{"formula": "Cd3Mg3S4Se2", "sg": "C2/m", "xc": "MACE-MPA-0+D3(BJ) (machine-learned potential)", "Hill shear modulus [GPa]": 38.03, "VRH-averaged elastic modulus E [GPa]": 97.59, "Hill-averaged Poisson ratio": 0.283, "longitudinal wave speed c_L in a polycrystal [km/s]": 5.043, "S-wave velocity of the polycrystalline material [km/s]": 2.774, "Debye temperature Θ_D from the average sound velocity [K]": 342.0}